First-principles data

formula  space group  system  functional  remark  calculated lowest direct bandgap [eV]
ZnTlY3P4  P-43m, cubic  biaxially strained by -1.6% in the (001) plane  WC  -  1.620
Ti2PbSrO6  I4mm, tetragonal  at the lattice parameters of BaSrTi2O6  LDA  -  1.975
MgZnSe2  R3m  -  HSE06@PBE  -  2.631
KI  -  2D sheet, at the lattice parameters of TlI  HSE06@PBE  -  4.950
ordered Hf0.25Ti0.75O2  C222, orthorhombic  under uniaxial strain of +2.4% in the [010] direction  LDA  -  2.367
Si2GeO6  C222, orthorhombic  -  PBE0@PBE  -  7.482
ZrSnS3Se  P3m1  at 3 GPa  LDA  -  1.172
ordered W0.25Mo0.75S2  Pmm2, orthorhombic  +3% (010) biaxial strain, out-of-plane dimension fixed  HSE06@PBE  -  1.725
rock-salt LaP  Fm-3m, cubic  +2.4% (001) biaxial strain, out-of-plane dimension fixed  PBE0  doubtful: the step to a band edge, which was taken from another method's bands, may not hold here  1.263
LiCaGaP2  I-4m2  -  HSE06@PBE  -  1.605
cubic perovskite ZnRbF3  -  -  vdW-DF  -  4.888
Al3NPAs  P3m1, trigonal  +2% (0001) biaxial strain, out-of-plane dimension fixed  PBEsol0  -  0.362